Simulation summary

| Formula | Space group | Theory | Remark | Result |
|---|---|---|---|---|
| Sr$_2$Cu$_2$TeO$_6$Br$_2$ | No. 14 | r²SCAN | - | elastic constant (C44) 44.4 GPa; elastic constant (C55) 16.4 GPa; elastic constant (C66) 26.3 GPa; elastic constant (C15) -2.8 GPa; elastic constant (C25) 0.2 GPa; elastic constant (C35) 5.3 GPa |
| LaAu$_3$Si$_2$ | No. 12 | r²SCAN | - | elastic constant (C44) 20.9 GPa; elastic constant (C55) 53.7 GPa; elastic constant (C66) 22.4 GPa; elastic constant (C15) -16.5 GPa; elastic constant (C25) -9.2 GPa; elastic constant (C35) 2.2 GPa |
| YAlS$_3$ | No. 40 | r2SCAN+rVV10 | elastically unstable | elastic constant (C44) -6.3 GPa; elastic constant (C55) 31.4 GPa; elastic constant (C66) 12.8 GPa |
| Hg$_3$NbF$_6$ | No. 162 | r2SCAN+rVV10 | - | elastic constant (C11) 64.2 GPa; elastic constant (C12) 40.4 GPa; elastic constant (C13) 10.4 GPa; elastic constant (C33) 108 GPa; elastic constant (C44) 0.0 GPa; elastic constant (C15) 1.9 GPa |
| Zr$_4$Cu$_2$S | No. 12 | r²SCAN | - | elastic constant (C44) 49.7 GPa; elastic constant (C55) 62.6 GPa; elastic constant (C66) 75.3 GPa; elastic constant (C15) 4.7 GPa; elastic constant (C25) 11.6 GPa; elastic constant (C35) -3.9 GPa |
| cobalt nickel gold nitride (CoNi₂AuN) | P4/mmm, No. 123 | r²SCAN | - | elastic constant (C11) 330 GPa; elastic constant (C12) 152 GPa; elastic constant (C13) 147 GPa; elastic constant (C33) 394 GPa; elastic constant (C44) 73.1 GPa; elastic constant (C66) 48.9 GPa |
| Ba$_3$SeS$_2$ | No. 71 | r2SCAN+rVV10 | - | elastic constant (C44) 17.6 GPa; elastic constant (C55) 43.0 GPa; elastic constant (C66) 17.7 GPa |
| La$_2$Ni$_3$CuGe$_4$ | No. 115 | r²SCAN | - | elastic constant (C11) 206 GPa; elastic constant (C12) 52.8 GPa; elastic constant (C13) 89.6 GPa; elastic constant (C33) 176 GPa; elastic constant (C44) 70.3 GPa; elastic constant (C66) 43.2 GPa |
| Nd$_4$V$_5$Si$_4$O$_{22}$ | No. 2 | r2SCAN+U | - | elastic constant (C24) 7.1 GPa; elastic constant (C25) 5.2 GPa; elastic constant (C26) 0.2 GPa; elastic constant (C34) 4.0 GPa; elastic constant (C35) 0.3 GPa; elastic constant (C36) 0.3 GPa |
| RhZnGa$_2$ | No. 63 | r²SCAN | - | elastic constant (C11) 111 GPa; elastic constant (C12) 101 GPa; elastic constant (C13) 91.2 GPa; elastic constant (C22) 239 GPa; elastic constant (C23) 102 GPa; elastic constant (C33) 201 GPa |
| ordered Ba$_{0.75}$Sr$_{0.25}$Ag | No. 25 | r²SCAN | - | elastic constant (C11) 37.1 GPa; elastic constant (C12) 20.4 GPa; elastic constant (C13) 16.0 GPa; elastic constant (C22) 41.2 GPa; elastic constant (C23) 18.8 GPa; elastic constant (C33) 30.6 GPa |
| Sc$_2$MgHf | No. 166 | r²SCAN | - | elastic constant (C11) 124 GPa; elastic constant (C12) 39.8 GPa; elastic constant (C13) 19.7 GPa; elastic constant (C33) 144 GPa; elastic constant (C44) 31.3 GPa; elastic constant (C14) 18.5 GPa |
| Sr$_3$Co(CN)$_3$ | No. 176 | r²SCAN | - | elastic constant (C11) 114 GPa; elastic constant (C12) 68.0 GPa; elastic constant (C13) 23.9 GPa; elastic constant (C33) 139 GPa; elastic constant (C44) 21.8 GPa |
| C$_{44}$H$_{26}$ | No. 2 | r2SCAN+rVV10 | - | elastic constant (C24) 12.6 GPa; elastic constant (C25) 1.4 GPa; elastic constant (C26) 1.3 GPa; elastic constant (C34) 1.1 GPa; elastic constant (C35) 1.4 GPa; elastic constant (C36) -0.3 GPa |
| ordered Ta$_{0.375}$Nb$_{0.625}$ | No. 123 | r²SCAN | - | elastic constant (C11) 259 GPa; elastic constant (C12) 147 GPa; elastic constant (C13) 146 GPa; elastic constant (C33) 260 GPa; elastic constant (C44) 32.2 GPa; elastic constant (C66) 35.4 GPa |
| YMnGeO$_5$ | No. 2 | r2SCAN+U | - | elastic constant (C24) 3.2 GPa; elastic constant (C25) 0.6 GPa; elastic constant (C26) 0.2 GPa; elastic constant (C34) -19.8 GPa; elastic constant (C35) -21.7 GPa; elastic constant (C36) 0.8 GPa |
| HfNb$_6$Mo$_2$ | No. 12 | r²SCAN | - | elastic constant (C44) 21.4 GPa; elastic constant (C55) 47.4 GPa; elastic constant (C66) 30.8 GPa; elastic constant (C15) 19.0 GPa; elastic constant (C25) 14.6 GPa; elastic constant (C35) -25.6 GPa |
| Bi2Te7Cl8 | P-1 | r2SCAN+rVV10 | - | elastic constant (C11) 44.6 GPa; elastic constant (C12) 16.8 GPa; elastic constant (C13) 13.0 GPa; elastic constant (C22) 39.2 GPa; elastic constant (C23) 14.3 GPa; elastic constant (C33) 34.7 GPa |
| Cr(SO$_4$)$_2$ | No. 1 | r2SCAN+U | - | elastic constant (C24) -5.1 GPa; elastic constant (C25) -0.1 GPa; elastic constant (C26) -3.5 GPa; elastic constant (C34) 3.7 GPa; elastic constant (C35) 4.2 GPa; elastic constant (C36) 1.3 GPa |
| Ho$_2$Au$_2$In | No. 127 | r²SCAN | - | elastic constant (C11) 134 GPa; elastic constant (C12) 76.3 GPa; elastic constant (C13) 76.2 GPa; elastic constant (C33) 118 GPa; elastic constant (C44) 48.4 GPa; elastic constant (C66) 42.5 GPa |
| Sr$_3$PdZn | No. 11 | r²SCAN | - | elastic constant (C11) 44.1 GPa; elastic constant (C12) 15.6 GPa; elastic constant (C13) 9.6 GPa; elastic constant (C22) 38.7 GPa; elastic constant (C23) 19.4 GPa; elastic constant (C33) 28.2 GPa |
| CaTe$_2$O$_5$ | No. 14 | r²SCAN | - | elastic constant (C44) 19.4 GPa; elastic constant (C55) 27.1 GPa; elastic constant (C66) 7.9 GPa; elastic constant (C15) -19.5 GPa; elastic constant (C25) -2.1 GPa; elastic constant (C35) -3.8 GPa |
| C14H15BrN2O | P21 | r2SCAN+rVV10 | - | elastic constant (C46) -1.5 GPa |
| La$_2$NiPdCu | No. 11 | r²SCAN | - | elastic constant (C46) 0.3 GPa |